| Crystal | Symmetry | System | Functional | Electron work function [eV] |
|---|---|---|---|---|
| MgPtPdAl | F-43m | (110) surface, 13.1 Å film | HISS | 4.5 |
| RuTa6W5 | Immm | (001)-oriented surface, t_film = 13.6 Å | HSE06 | 4.9 |
| IrS4Sn | P2/m | sheet, 1-layer slab | LDA | 6.4 |
| Rh3Sn | Pm-3m | (111) surface, 9.0 Å film | PBEsol | 4.8 |
| MoV5 | C2/m | (110)-oriented surface, t_film = 11.0 Å | PBEsol | 4.0 |
| Ga2NiRh3 | P-3m1 | (11-20)-oriented surface, t_film = 4.2 Å | PBEsol | 4.9 |
| Nb4Se8Sn | F-43m | (001)-oriented surface, t_film = 15.8 Å | TASK | 4.3 |
| Ga4RhSc5 | P4/mmm | (101)-oriented surface, t_film = 12.9 Å | GAM | 3.3 |